Task: estimate the TPSSh result for AgAuBInS4 (space group I-4, No. 82).
Answer: calculated bandgap 1.4 eV

Task: estimate the PBEsol result for GaRh2V (space group Fm-3m, No. 225).
Answer: calculated bandgap 0.0 eV

Q: What does HSE06 give for CaLi2Na2P2 (space group R-3m, No. 166) (-2.4% strain along the [1-100] axis, no transverse cell relaxation)?
A: The calculated bandgap is 1.8 eV.

Q: What does r²SCAN+SOC give for TiZnGa2 (space group P4/mmm)?
A: The density of states N(E) averaged over approximately EF ± 0.2 eV is 0.260 states/eV per atom.

Task: estimate the HISS result for Mn3Nb2Sn (space group R-3m, No. 166).
Answer: calculated bandgap 0.0 eV

Q: What does BEEF-vdW give for AlTaV (space group Imma, No. 74)?
A: The density of states N(E) averaged over approximately EF ± 0.4 eV is 0.853 states/eV per atom.

Q: What does PBEsol give for F4LiMgTl (space group I4mm, No. 107)?
A: The lowest optical phonon frequency at Γ (imaginary shown as negative) is 47.67 cm⁻¹, the mean electronic dielectric constant ε∞ is 2.612, the mean long-wavelength refractive index is 1.616 and the refractive index difference ne − no is -0.058.

Q: What does r²SCAN+D4 give for Ba2I6NaTl (space group R3, No. 146)?
A: The formation energy per atom is -1.9 eV atom⁻¹.

Task: estimate the r²SCAN result for Al3NbTi2 (space group P-3m1, No. 164).
Answer: c-axis resistivity–mean free path product 13.85 10⁻¹⁶ Ω m²

Task: estimate the HSE06 result for AgCd2GaTe4 (space group I-42m).
Answer: calculated minimum vertical band gap 1.341 eV

Task: estimate the LAK result for CNaO3 (space group R-3c, No. 167) (remark: doubtful: the average over energy may be far from the value at the Fermi level itself, and can even change the other way).
Answer: density of states N(E) averaged over approximately EF ± 0.2 eV 0.825 states/eV per atom

Task: estimate the M11-L result for Cs2H6Pd (space group Fm-3m, No. 225).
Answer: hole effective mass mh* harmonically averaged over directions 2.318 m0

Experiment gives Si0.5Ge0.5 (alloy, amorphous) an optical gap of 1.45 eV (film, hydrogenated a-Si,Ge:H, about 50 at.% Ge, glow discharge, Tauc plot).
Task: estimate the HSE06 result for zinc-blende SiGe (space group F-43m) (+2.25% uniaxial strain along [110], other dimensions held).
Answer: calculated bandgap 1.0 eV

Q: What does PBEsol give for F3MoO3Rb3 (space group R3, No. 146) (remark: without LO-TO splitting)?
A: The ω_max(Γ) is 885 cm⁻¹.

Task: estimate the WC result for CuNiP (space group F-43m, No. 216).
Answer: formation energy per atom -0.3 eV atom⁻¹

Q: What does r²SCAN+rVV10 give for Al2As5In4P (space group P3m1, No. 156)?
A: The calculated minimum vertical band gap is 0.856 eV.